Q: What does r2SCAN with spin–orbit coupling give for LiAg₂Al (Fm3̄m) (remark: not checked against measurements)?
A: The ballistic conductance per area (across the (001) plane) is 0.847 ×10¹⁵ S/m², the ballistic conductance per area (across the (110) plane) is 0.838 ×10¹⁵ S/m², the ballistic conductance per area (across the (111) plane) is 0.866 ×10¹⁵ S/m² and the ballistic conductance per area (mean over all planes) is 0.850 ×10¹⁵ S/m².

Task: estimate the RPBE//rev-vdW-DF2 result for the reaction Ti(CH3C(CH3)O)* → Ti* + CH3C(CH3)O* on Al-terminated γ-TiAl(110) (remark: may include the slab's own magnetism).
Answer: activation barrier from the adsorbed reactant 1.63 eV

Task: estimate the ωB97X-D3(BJ) result for the homogeneous gas reaction in which HfF₄ and AlH₃ swap ligands to yield HfHF₃ and AlH₂F.
Answer: Hf-H distance (new bond in the first product) 1.85 Å, Hf-H Mayer bond order (new bond in the first product) 0.97, Hirshfeld charge on the Hf in the first product 0.96 e, Al-F distance (new bond in the second product) 1.66 Å, Al-F Mayer bond order (new bond in the second product) 1.08 and Hirshfeld charge on the Al in the second product 0.61 e

Q: What does r2SCAN meta-GGA give for the asymmetric 52.2° grain boundary (5 -11 3)/(-5 -9 7) (Σ31) in fcc Al?
A: The excess volume per area is 0.25 Å and the shortest Al-Al distance is 2.55 Å.

Q: What does scalar-relativistic r2SCAN give for an isolated neutral K–Cr atom pair (lowest of the calculated electronic states)?
A: The highest occupied orbital energy (0.5 Å apart) is -3.43 eV, the highest occupied orbital energy (0.6 Å apart) is -3.92 eV, the highest occupied orbital energy (0.7 Å apart) is -6.24 eV, the highest occupied orbital energy (0.8 Å apart) is -5.10 eV, the highest occupied orbital energy (0.9 Å apart) is -5.11 eV and the highest occupied orbital energy (1 Å apart) is -4.41 eV.

Task: estimate the DD-RSH-CAM result for a substitutional tin impurity at the tellurium site (SnTe) in paratellurite (tellurium(IV) oxide).
Answer: distance from the Sn atom to its nearest neighbour, O (charge 0) 1.92 Å, displacement of the Sn atom from the lattice site (charge 0) 0.41 Å, distance from the Sn atom to its nearest neighbour, O (charge -2) 2.09 Å and displacement of the Sn atom from the lattice site (charge -2) 0.23 Å

Task: estimate the r2SCAN ΔSCF on r2SCAN+rVV10 geometries result for a C atom (bonded to 3 H and Si; C-Si 1.85 Å) of intact adsorbed SiMe2(NMe2)2 on bare alpha-Al₂O₃ (0001) (adsorbed at a surface density of 0.73 × 10¹⁴ per cm²) (remark: its lab check passed, but had no case like this; at best metastable, as a reacted form is lower).
Answer: core-level C 1s binding energy (from the vacuum level of the adsorbate-free surface, calibrated to one measured line) 289.60 eV

Task: estimate the rev-vdW-DF2 result for the reaction chain-C6* → CCCC* + C2* on Ru/Si-terminated CsCl-type RuSi(110) (chain-C6: a chain of bare carbon atoms) (remark: the surface itself rearranges; a much lower path may exist).
Answer: C-C distance in the transition state (breaking bond) 2.19 Å, magnitude of the transition state's imaginary frequency (rigid slab) 221 cm-1, net Bader charge on the adsorbate in the transition state -3.10 e and zero-point correction to the forward barrier -0.05 eV

Task: estimate the r2SCAN meta-GGA result for Sc on Ti's site at the I2 stacking fault on (0001) in Ti (P63/mmc) (remark: this method missed its lab check).
Answer: change in the fault energy per 1% of sites (estimated for a dilute random solution) 4.7 mJ/m²

Q: What does ωB97M-V//r2SCAN+rVV10 give for the reaction In* + 3 F* + Zn(C2H5)2(g) → In vacancy + InF2(C2H5)(g) + ZnF(C2H5)(g) at a top In atom (originally bonded to 3 O and 3 F) on F-covered bixbyite In₂O₃(111) with 3.4 F atoms per nm² (1.78 nm² slab cell) (remark: r2SCAN+rVV10 missed its lab check on which materials etch)?
A: The overall reaction energy per atom removed is 5.82 eV.

Task: estimate the r2SCAN meta-GGA result for the polar Pca2₁ phase of HfO₂ with 3.12 cat.% Ba and compensating vacancies on 1.56% of O sites (film orientation (001), biaxial strain -3%, one Hf₃₁BaO₆₃ SQS, switching path: uniform, polar ↔ spacer layer swap) (remark: the same calculation in r2SCAN+rVV10 missed its lab check; real films switch at far lower fields).
Answer: intrinsic coercive field from the path's steepest slope (forward) 18.6 MV/cm and intrinsic coercive field from the path's steepest slope (backward) 15.7 MV/cm

Q: What does r2SCAN+rVV10 give for the reaction O-H* + HfCp(NMe2)3 → O-Hf(C5H5)(NMe2)2* + HNMe2 (HfCp(NMe2)3 = (cyclopentadienyl)tris(dimethylamido)hafnium) at a full inhibitor layer of methanethiol (bound by MeSH + OH* → CH3S* + H2O; 3.3 per nm²) on a-HfO₂ (6.7 OH/nm²) (in-plane cell area 1.19 nm²) (remark: not checked against measurements; a spectator ligand has slipped on or left its metal; one patch of a glass that a learned potential made)?
A: The reaction energy (from the separated reactants to the adsorbed products) is -0.45 eV.

Task: estimate the optB88-vdW//rev-vdW-DF2 result for the reaction 2 Ni2Si(s) + Si2H6(g) → 4 NiSi(s) + 3 H2(g) (remark: not checked against measurements).
Answer: electronic reaction energy -1.09 eV, reaction free energy with each gas at 1 bar (200 °C) -2.03 eV, reaction free energy with each gas at 1 bar (300 °C) -2.20 eV and reaction free energy with each gas at 1 bar (400 °C) -2.38 eV

Q: What does r2SCAN-D4//ωB97X-D3(BJ) give for the gas-phase dissociative ionization e⁻ + Mo(CO)5(N2) → Mo(CO)4(N2)⁺ + CO + 2 e⁻ (remark: not checked against measurements)?
A: The thermochemical threshold energy at 0 K is 10.03 eV.

Q: What does LAK give for TaFeP (Pnma) (geometry optimized at the r²SCAN level, axis convention b < a < c)?
A: The ballistic conductance per area (across the (111) plane) is 0.212 ×10¹⁵ S/m².

Q: What does ωB97M-V/SMD//B3LYP-D4 with no outer waters give for aqueous-phase [GeCl(OH)₃] (tetrahedral configuration, multiplicity 1)?
A: The HOMO energy is -11.660 eV, the LUMO energy (may be a diffuse state) is 0.359 eV, the continuum solvation energy is -66.9 kJ/mol and the dipole moment is 5.13 D.

Q: What does r2SCAN+rVV10//rev-vdW-DF2 give for the reaction Ru(CH2CHCHCH2)(PhEt)* → Ru(CH2CHCHCH2)* + PhEt* on Ru(0001) precovered with 3.8 NH per nm² (1.59 nm² cell, PhEt: ethylbenzene) (remark: the same calculation in rev-vdW-DF2 missed its lab check on clean surfaces' barriers; the clean surface was searched harder than the layer; the top lies below the separated reactants or products)?
A: The energy of the transition state less that on the clean surface, both relative to the gas is 1.30 eV.

Task: estimate the HSE06 hybrid DFT result for an interstitial H atom in a stack of amorphous Al₂O₃ between two W(110) electrodes, with 6.2 excess O atoms per nm² (electrode side of interface 1, 3.8 Å from the interface, 8.8×10¹³ /cm²) (remark: one site in one model; only its sign was checked against measurements).
Answer: shift of the electron barrier (positive if the effective work function rises) 0.02 eV

Task: estimate the r2SCAN meta-GGA result for the hydrogen–nitrogen complex (Hᵢ–N_O) in anatase (titanium(IV) oxide) (charge 0, atom: O with 3 Ti at 1.89 to 2.01 Å, 3.0 Å from the defect).
Answer: Bader charge of O (ground state) -1.17 e and change in the Bader charge of O (from the perfect crystal) -0.01 e

Task: estimate the transition-state theory on PBEsol with r2SCAN+rVV10's prefactor result for one adsorbed F atom on an W(110) substrate (remark: the same calculation in r2SCAN+rVV10 missed its lab check on barriers; only a scale, as the barrier is under 3 kT).
Answer: rate per path of hopping in the second easiest direction (400 °C) 3.7e+11 s⁻¹

Q: What does r2SCAN+rVV10 give for H-passivated Si(110) (one H per top Si atom) in which 4.8 H/nm² have been swapped for F (1.25 nm² slab cell) (remark: from a provisional projection)?
A: The mean ICOHP of the intact back bonds to Si before the modification (surface Si bonded to 1 F of the added atoms) is -5.56 eV and the mean ICOHP of the intact back bonds to Si after the modification (surface Si bonded to 1 F of the added atoms) is -5.70 eV.

Task: estimate the LAK on r2SCAN geometries result for an O atom (bonded to 1 In and 3 Zn; 3.94 Å from the defect) at an O vacancy (charge 0; the missing O was bonded to 3 In; nearest metals In at 1.8 Å, In at 1.9 Å, In at 2.3 Å, Zn at 3.1 Å and Zn at 3.2 Å) in amorphous oxide of In and Zn in the atomic ratio 1:5 (remark: such values missed their lab check; a learned potential made the glass).
Answer: quadrupole coupling C_Q of ¹⁷O -2.67 MHz

Q: What does rev-vdW-DF2 give for an adlayer of OH on Si-terminated TiSi(210) (axes b < c < a) (0.97 nm² cell) (remark: at best metastable in rev-vdW-DF2; lies above a mixture of thinner and denser layers in rev-vdW-DF2)?
A: The work function (12.3 per nm²) is 3.71 eV and the mean Bader charge per adsorbate (12.3 per nm²) is -0.74 e.

Q: What does DLPNO-CCSD(T)/CBS//B3LYP-D4 plus ωB97M-V/SMD solvation give for the aqueous cleavage of the Si-O bond of SiH(SiH3)2-OH (a cluster model of silicon) by HF2⁻ (1 M etchant, 3 more waters treated explicitly, associative channel) (remark: this method missed its lab check; the change with temperature is unreliable)?
A: The log10 of the Eyring rate per bond in s⁻¹ (80 °C, 1 mol/L of etchant) is 1.8.